Compound & Space group & System & Theory & Remark & Result & measured \\
\hline
tetragonal BiAg$_{2}$GaS$_{4}$ (bismuth silver gallium sulfide) & I-4 & - & r2SCAN & - & enthalpy of formation -0.42 eV per atom & - \\
La2YNi2 & Cmmm & - & HSE06 & - & enthalpy of formation -0.25 eV per atom & - \\
monoclinic Ba1 Br5 Cl1 Pb2 & Cm & - & PET-OMat-S (machine-learned potential) & without LO-TO splitting & highest phonon wavenumber at q = 0 (without LO–TO splitting) 151 cm⁻¹ & - \\
Cs2PtF2Br2 & Pmm2 & - & PBEsol & - & enthalpy of formation -1.68 eV per atom & - \\
alpha-ZrSi & Pnma & - & optPBE-vdW & - & theoretical band gap 0.00 eV & band gap = 0 eV (B27, metallic, no gap) \\
rhombohedral Ca$_{2}$LaTaO$_{6}$ (calcium lanthanum tantalum oxide) & R-3 & - & HSE06 & - & theoretical smallest direct gap 5.535 eV; hole effective mass (harmonic mean over directions) 2.644 m0 & - \\
rhombohedral ordered PtCdS$_{0.5}$Se$_{1.5}$ & R3m & - & r2SCAN & - & average DOS within approximately ±0.2 eV of the Fermi level 0.344 states/eV per atom & - \\
triclinic LiS$_{8}$ (lithium sulfide) & P-1 & - & r2SCAN+D3(BJ) & - & enthalpy of formation -0.23 eV per atom & - \\
hexagonal Xe & P6$_{3}$/mmc & at 1.5 gigapascals & HSE06+D3 & - & volumetric strain -28.77 % & - \\
rhombohedral Al7 As2 P5 & R3m & - & PET-OMat-S (machine-learned potential) & - & volume 21.6 A^3/atom & - \\
rhombohedral In4 N3 Sb1 & R3m & - & HSE06 & - & enthalpy of formation 0.18 eV per atom & - \\
Mo6CoCu & Pm-3 & - & MACE-MPA-0 (machine-learned potential) & - & volume 14.9 A^3/atom & - \\
hexagonal Y$_{3}$Sc$_{3}$CuSi$_{2}$ (yttrium scandium copper silicide) & P-62m & - & PBEsol & - & G$_{H}$ 34.37 GPa; Hill Young's modulus E$_{H}$ 89.70 GPa; C$_{11}$ 114.5 GPa; C$_{12}$ 58.25 GPa; C$_{13}$ 61.93 GPa; C$_{33}$ 98.44 GPa & - \\
rhombohedral ordered Ga$_{0.5}$Al$_{0.5}$Bi & R3m & - & HSE06 & - & min. optical phonon freq. at Γ (imag. as negative) 34.42 cm⁻¹ & - \\
Zr2VFe3 & R-3m & at 12 GPa & MACE-MPA-0 (machine-learned potential) & - & volume 14.1 A^3/atom & - \\
tetragonal ordered CsLiSe$_{0.5}$Te$_{0.5}$ & P4mm & - & PBEsol & - & C$_{13}$ 12.68 GPa; C$_{33}$ 28.27 GPa; C$_{44}$ 8.48 GPa; Poisson's ratio (Voigt–Reuss–Hill average) 0.250; aggregate compressional wave velocity V$_{P}$ 2.773 km/s; transverse elastic wave velocity in the polycrystal 1.600 km/s & - \\